Calculated properties

1. ZnMg2As2 in #156: r2SCAN bulk modulus 63 GPa